Computed values

Calculations on the band of the rock of CH3 bonded to Si (the highest in wavenumber of 4 such; 3 modes per cell) at the reacting site after the step SiMe3Cl → SiMe3* + Cl* on pristine α-Al<sub>2</sub>O<sub>3</sub>(0001) (1.4 nm² surface cell) with rev-vdW-DF2 (remark: not checked against measurements; other bonds also changed, which the equation doesn't show; the product may have lower forms) yield an out-of-plane IR intensity per cell of 49 km/mol.
Calculations on Sc:ZrO<sub>2</sub> in the antipolar Pbca phase, 12.5 cation% Sc, with compensating V_O on 3.12% of O sites (lattice-matched to the polar phase's (111) plane under +2% biaxial strain, own minimum-energy orientation, cation disorder from a single Zr<sub>28</sub>Sc<sub>4</sub>O<sub>62</sub> SQS) with LDA (remark: not checked against measurements) yield a shortest lattice parameter of the pseudocubic cell of 5.031 Å, a middle pseudocubic lattice parameter of 5.089 Å and a longest pseudocubic lattice constant of 5.202 Å.
Calculations on the complex formed by the chromium interstitial and a substitutional zinc impurity (Cr<sub>i</sub>–Zn<sub>Si</sub>) in c-silicon (charge 0, spin 2, about Cs symmetry, nucleus: Si with 4 Si at 2.33 to 2.36 Å, 4.86 Å from the atom with the most spin, mean of 2 alike) with HSE06 yield a Voronoi spin population of the atom of 0.007 electrons, a PAW-sphere s spin population of the atom of 0.002 electrons, a spin-up minus spin-down p occupation in the atom's PAW sphere of -0.001 electrons and a d-orbital spin population in the atom's PAW sphere of 0.001 electrons.
With RPBE//rev-vdW-DF2, we obtain for Ru(acac)3 adsorbed on Ru(10-15) precovered with 5.9 Si per nm² (1.69 nm² cell, acac: acetylacetonate) (remark: the same calculation in rev-vdW-DF2 missed its lab check on clean surfaces) a chemisorption or physisorption energy (negative if bound) of 1.65 eV.
Calculations on a Zn atom (bonded to 4 O; 3.09 Å from the defect) at an O vacancy (charge +2; the missing O was bonded to 1 In, 1 Ga and 2 Zn; nearest metals Ga at 2.3 Å, Zn at 2.3 Å, Zn at 2.5 Å, In at 2.6 Å and Zn at 3.1 Å) in amorphous In-Ga-Zn-O (In:Ga:Zn = 3:2:1) with r2SCAN (remark: not checked against measurements; a learned potential made the glass; without the cell's charged background, about 0.2 eV higher per unit of positive charge; with the core hole its sign may differ) yield an initial-state Zn 1s core-level shift (CLS) from the mean Zn binding energy in the defect-free film of 0.34 eV and a defect-induced initial-state shift in the Zn 1s binding energy of the same atom of -0.03 eV.
Calculations on V_O with 2 added F near the m-HfO<sub>2</sub>(001)/a-SiO<sub>2</sub> interface (2.5 Å from interface 1, on the monoclinic HfO<sub>2</sub> side) with HISS (remark: one site in one model; not checked against measurements) yield a passivation reaction energy (negative if exothermic) exchanging atoms with F2 molecules (Fermi level at mid-gap of monoclinic HfO2) of -8.34 eV and a passivation reaction energy (negative if exothermic) from 2 HF, releasing H2 (Fermi level at mid-gap of monoclinic HfO2) of -2.26 eV.
With LAK on r2SCAN geometries, we obtain for an O atom (bonded to 3 Ga at 1.87 to 1.91 Å) (the higher in coupling of 2 such) in glassy Ga<sub>2</sub>O<sub>3</sub> (quenched sample no. 7, free of defects) (remark: such values missed their lab check; a learned potential made the glass) a C_Q(¹⁷O) of 6.72 MHz.
With optB88-vdW//rev-vdW-DF2, we obtain for CuI adsorbed on Al/Cu-terminated η2-CuAl(001) (axes b < c < a) (remark: the same calculation in rev-vdW-DF2 missed its lab check on binding energies) a ΔG<sub>ads</sub> (harmonic approximation, 200 °C, 10 Pa) of -2.11 eV, a ΔG<sub>ads</sub> (harmonic approximation, 300 °C, 10 Pa) of -1.87 eV and a ΔG<sub>ads</sub> (harmonic approximation, 400 °C, 10 Pa) of -1.62 eV.